1. MgPd2Bi [Fm-3m]: r2SCAN mean Bader basin volume (Mg) 6.0 Å³, mean Bader basin volume (Pd) 22.2 Å³, mean Bader basin volume (Bi) 22.9 Å³
2. Ta8Pt [Fmmm]: r2SCAN mean Bader basin volume (Ta) 17.0 Å³, mean Bader basin volume (Pt) 22.3 Å³
3. Rb2Li2ZrS4 [C2/m, no. 12]: r2SCAN mean Bader basin volume (Rb) 27.1 Å³, mean Bader basin volume (Li) 3.4 Å³, mean Bader basin volume (Zr) 12.9 Å³, mean Bader basin volume (S) 33.0 Å³
4. TlRu(SO4)2 [R-3, no. 148]: r2SCAN mean Bader basin volume (Tl) 30.4 Å³, mean Bader basin volume (Ru) 11.9 Å³, mean Bader basin volume (S) 3.6 Å³, mean Bader basin volume (O) 14.4 Å³
5. K2TiI2Br4 [C2/m, no. 12]: r2SCAN+rVV10 mean Bader basin volume (K) 22.8 Å³, mean Bader basin volume (Ti) 9.5 Å³, mean Bader basin volume (I) 46.7 Å³, mean Bader basin volume (Br) 37.6 Å³
6. NaPbMnBr5 [C2/c, no. 15]: r2SCAN+U+rVV10 mean Bader basin volume (Na) 11.4 Å³, mean Bader basin volume (Pb) 25.5 Å³, mean Bader basin volume (Mn) 15.3 Å³, mean Bader basin volume (Br) 42.9 Å³
7. Ni5Si3 [C2/c, no. 15]: r2SCAN mean Bader basin volume (Ni) 11.0 Å³, mean Bader basin volume (Si) 11.4 Å³
8. Ca2Cu3Ga5 [Ibam, no. 72]: r2SCAN mean Bader basin volume (Ca) 13.9 Å³, mean Bader basin volume (Cu) 17.7 Å³, mean Bader basin volume (Ga) 19.4 Å³
9. VWRhPt [Pmmm, no. 47]: r2SCAN mean Bader basin volume (V) 9.4 Å³, mean Bader basin volume (W) 14.4 Å³, mean Bader basin volume (Rh) 15.4 Å³, mean Bader basin volume (Pt) 18.0 Å³
10. La3Cu2Si4 [C2/m, no. 12]: r2SCAN mean Bader basin volume (La) 22.5 Å³, mean Bader basin volume (Cu) 17.7 Å³, mean Bader basin volume (Si) 22.6 Å³
11. Zr6RuSi2 [P-62m, no. 189]: r2SCAN mean Bader basin volume (Zr) 16.9 Å³, mean Bader basin volume (Ru) 25.5 Å³, mean Bader basin volume (Si) 25.3 Å³
12. MnPd3Ga2 [P2/m, no. 10]: r2SCAN mean Bader basin volume (Mn) 11.3 Å³, mean Bader basin volume (Pd) 17.3 Å³, mean Bader basin volume (Ga) 12.2 Å³
13. MnHf(SO4)3 [R3c]: r2SCAN+U mean Bader basin volume (Mn) 10.0 Å³, mean Bader basin volume (Hf) 10.0 Å³, mean Bader basin volume (S) 3.5 Å³, mean Bader basin volume (O) 16.5 Å³
14. TiRhIrPt [Pmmm]: r2SCAN mean Bader basin volume (Ti) 8.6 Å³, mean Bader basin volume (Rh) 14.7 Å³, mean Bader basin volume (Ir) 17.0 Å³, mean Bader basin volume (Pt) 17.1 Å³
15. sodium zinc orthosilicate [Pc, no. 7]: r2SCAN mean Bader basin volume (Na) 8.7 Å³, mean Bader basin volume (Zn) 11.1 Å³, mean Bader basin volume (Si) 2.9 Å³, mean Bader basin volume (O) 17.1 Å³
16. La2Ir2In [C2/c]: r2SCAN mean Bader basin volume (La) 22.1 Å³, mean Bader basin volume (Ir) 25.9 Å³, mean Bader basin volume (In) 23.3 Å³
17. BiHgTeI [P3m1, no. 156]: r2SCAN+rVV10 mean Bader basin volume (Bi) 26.4 Å³, mean Bader basin volume (Hg) 46.1 Å³, mean Bader basin volume (Te) 39.6 Å³, mean Bader basin volume (I) 47.6 Å³
18. Cs2HgSiTe4 [I-42m, no. 121]: r2SCAN+rVV10 mean Bader basin volume (Cs) 35.6 Å³, mean Bader basin volume (Hg) 29.2 Å³, mean Bader basin volume (Si) 16.7 Å³, mean Bader basin volume (Te) 45.7 Å³
19. Hf3AlO [Cmcm, no. 63]: r2SCAN mean Bader basin volume (Hf) 16.9 Å³, mean Bader basin volume (Al) 21.1 Å³, mean Bader basin volume (O) 10.5 Å³
20. gadolinium digermanate [C2/m, no. 12]: r2SCAN mean Bader basin volume (Gd) 15.5 Å³, mean Bader basin volume (Ge) 7.6 Å³, mean Bader basin volume (O) 16.2 Å³
21. W2RuIr5 [Amm2, no. 38]: r2SCAN mean Bader basin volume (W) 12.1 Å³, mean Bader basin volume (Ru) 13.4 Å³, mean Bader basin volume (Ir) 15.4 Å³
22. Y3BiTe2 [Immm, no. 71]: r2SCAN+rVV10 mean Bader basin volume (Y) 17.3 Å³, mean Bader basin volume (Bi) 43.5 Å³, mean Bader basin volume (Te) 41.2 Å³
23. CoPt2S4 [Imma, no. 74]: r2SCAN mean Bader basin volume (Co) 9.3 Å³, mean Bader basin volume (Pt) 18.8 Å³, mean Bader basin volume (S) 17.4 Å³
24. LiZnPS4 [I-4]: r2SCAN mean Bader basin volume (Li) 3.7 Å³, mean Bader basin volume (Zn) 13.2 Å³, mean Bader basin volume (P) 10.4 Å³, mean Bader basin volume (S) 30.5 Å³